{"compound": "a-SiO2 (4.1 OH/nm²)", "system": "reaction C3H9Si* + H2 → C3H10Si + H* at a full inhibitor layer of (diethylamino)trimethylsilane (bound by SiMe3(NEt2) + H* → SiC3H9* + C4H11N; 2.8 per nm²), 1.45 nm² supercell, gas pressure 10 Pa", "method": "transition-state theory on r2SCAN+rVV10", "remark": "this method missed its lab check on layers' densities and losses; one patch of a glass that a learned potential made; the loss may only thin the layer; the slab has a lower form", "base-10 logarithm of the per-site net rate in s⁻¹ at 150 °C, assuming no competing reactions": -26.8, "base-10 logarithm of the per-site net rate in s⁻¹ at 250 °C, assuming no competing reactions": -21.1, "base-10 logarithm of the per-site net rate in s⁻¹ at 350 °C, assuming no competing reactions": -17.3, "base-10 logarithm of the per-site net rate in s⁻¹ at 450 °C, assuming no competing reactions": -14.5}
{"compound": "a-Al2O3 (7.2 OH/nm²)", "system": "reaction O-H* + HfCl4 → O-HfCl3* + HCl at a full inhibitor layer of butylphosphonic acid (bound by BuPO3H2 + OH* → PC4H10O3* + H2O; 5.4 per nm²), 1.11 nm² surface unit cell", "method": "ωB97M-V//r2SCAN+rVV10", "remark": "not checked against measurements; from a constrained structure, not a true saddle; one patch of a glass that a learned potential made; the reference layer relaxed to a lower form; the slab has a lower form", "TS energy relative to separated reactants [eV]": 5.91, "barrier height measured from the adsorbed state [eV]": 6.37, "change in transition-state energy on inhibition, inhibited minus uninhibited, most favourable site on each surface [eV]": 7.83}
{"compound": "the gas-phase dissociation Rh(C2H4)2 → Rh(C2H4) + C2H4", "method": "CCSD(T)//ωB97X-D3(BJ)", "remark": "not checked against measurements", "BDE(0 K) [eV]": 1.45}
{"compound": "gas-phase dissociative electron attachment e⁻ + RuMe → Ru + CH3⁻", "method": "CCSD(T)//ωB97X-D3(BJ)", "remark": "not checked against measurements; an atom's spin-orbit lowering may be too small", "thermodynamic threshold (T = 0 K) [eV]": 2.18}
{"compound": "fragmentation of surface-bound SiCl2N(C(CH3)(NCH(CH3)2))(CH(CH3)2) into the adsorbates N,N'-diisopropylacetamidinate and SiCl2 on the cobalt/silicon-terminated (100) face of CoSi", "system": "iPr-amd: N,N'-diisopropylacetamidinate", "method": "harmonic transition-state theory on r2SCAN+rVV10//rev-vdW-DF2", "remark": "the same calculation in rev-vdW-DF2 missed its lab check on barriers; the slab's lower magnetic state isn't used", "log10(k_1/s⁻¹), forward step, T = 200 °C": 10.5, "log10(k_1/s⁻¹), forward step, T = 300 °C": 11.0, "log10(k_1/s⁻¹), forward step, T = 400 °C": 11.3, "log10 of the reverse reaction rate per site in s⁻¹ at unit coverages and 300 °C": 7.5}
{"compound": "In-Zn-O in the amorphous phase (In:Zn at. ratio 1:1)", "system": "O atom (neighbours Zn at 1.95 Å (which has 4 O), In at 2.05 Å (5 O), In at 2.11 Å (6 O)), undefected host, quenched structure no. 1, broadening width 1 eV, energies corrected to reproduce the experimental peak in ZnO", "method": "r2SCAN with a full core hole", "remark": "such values missed their lab check; a learned potential made the glass", "O K-edge absorption onset at a cross section of 0.25 Mb [eV]": 531.42, "absorption-weighted mean photon energy ⟨E⟩ at the O K edge from 528 to 548 eV [eV]": 538.63, "O K-edge XANES peak energy (peak 1 of 3) [eV]": 533.2, "O K-edge XAS peak position (peak 2 of 3) [eV]": 537.5, "energy position of peak 3 of 3 in the O K-edge absorption spectrum [eV]": 545.7}
{"compound": "gas-phase reaction AlH2(CH2CHCH2) → AlH2 + CH2CHCH2", "method": "optB88-vdW//PBE0-D3(BJ)", "remark": "not checked against measurements", "reaction enthalpy at 298 K [kJ/mol]": 271.7}
{"compound": "pair of neutral Zn and Mo atoms in vacuum", "system": "lowest electronic state found, relative to the separated-atom limit", "method": "scalar-relativistic CCSD(T)", "remark": "not checked against measurements", "E_int at R = 1.3 Å [eV]": 37.54, "E_int at R = 1.4 Å [eV]": 25.25, "E_int at R = 1.5 Å [eV]": 17.30, "E_int at R = 1.6 Å [eV]": 11.79, "E_int at R = 1.8 Å [eV]": 5.487, "E_int at R = 2 Å [eV]": 2.248}
{"compound": "SiH3SiH2SiH2(ads) → SiH3SiH2(ads) + SiH2(ads) on NbSi2(10-12) with Si termination", "method": "optB88-vdW//rev-vdW-DF2", "remark": "the same calculation in rev-vdW-DF2 missed its lab check", "activation energy from the adsorbed reactant [eV]": 0.41}
{"compound": "thermal ALD of RuSi on Ru/Si-terminated CsCl-type RuSi(110) from Ru(tmm)(CO)3, then SiH3CH3", "system": "doses: 10 Pa for 2 s then 100 Pa for 10 s, with 5 s purges, tmm: trimethylenemethane", "method": "a mean-field microkinetic model on RPBE//rev-vdW-DF2 (worse than guessing on published processes)", "remark": "this model missed its lab check; the model has no sink for the precursor's carbon, so any that stays limits growth; no growth of RuSi; that may be false, as this functional puts deposition too far uphill", "net GPC (Ru, 300 °C) [atoms/nm²]": 0.00, "net GPC (Si, 300 °C) [atoms/nm²]": 0.00, "net GPC (Ru, 400 °C) [atoms/nm²]": 0.00, "net GPC (Si, 400 °C) [atoms/nm²]": 0.00}
{"compound": "Si-C bond-breaking step in wet etching of low-k SiCOH (modeled by the Si(OSiH3)3-CH3 cluster) by HF in water", "system": "extra explicit waters: 3, etchant: 1 M, mechanism: associative, path: alternative to the lowest found", "method": "ωB97M-V/SMD//B3LYP-D4", "remark": "this method missed its lab check", "Δ‡G at 25 °C (greatest increase from the reactants or any preceding local minimum) [kJ/mol]": 178.1}
{"compound": "a-InGaZnO (In:Ga:Zn = 3:1:1)", "system": "In atom (bonded to 6 O at 2.14 to 2.30 Å), defect-free, melt-quenched sample 2", "method": "HSE06 on r2SCAN geometries", "remark": "such values missed their lab check, which had only other elements; a learned potential made the glass", "¹¹⁵In C_Q [MHz]": 170}
{"compound": "gaseous MgH2", "system": "name: magnesium dihydride", "method": "binary-encounter-Bethe (BEB) theory on Hartree-Fock orbitals with an ωB97M-V threshold", "remark": "not checked against measurements", "total electron-impact ionization cross section at 70 eV [Å²]": 4.14, "total electron-impact ionization cross section at 100 eV [Å²]": 3.65, "total electron-impact ionization cross section at 200 eV [Å²]": 2.52, "total electron-impact ionization cross section at 500 eV [Å²]": 1.33, "total electron-impact ionization cross section at 1000 eV [Å²]": 0.772}
{"compound": "gas-phase oxygen transfer RhCp + N2O → RhOCp + N2", "method": "r2SCAN-D4//ωB97X-D3(BJ)", "remark": "the same calculation in ωB97M-V missed its lab check on transition metals' reaction enthalpies", "enthalpy of reaction at 298 K [kJ/mol]": -278.9}
{"compound": "gas-phase silylation Ni(CH2CHCH2)Cp + SiH4 → Ni(CH2CHCH2)(SiH3) + CpH", "method": "PBE0-D3(BJ)//ωB97X-D3(BJ)", "remark": "not checked against measurements", "enthalpy of reaction at 298 K [kJ/mol]": 160.2}
{"compound": "wz-Zn0.67Mg0.33O with a cation-site Be concentration of 16.7%", "system": "zero pressure, single Zn24Mg16Be8O48 SQS realization, uniform (no nucleation or domain walls) switching through the layered hexagonal structure", "method": "HSE06 on r2SCAN+rVV10 geometries", "remark": "not checked against measurements", "polarisation switching barrier [meV per formula unit]": 111.7}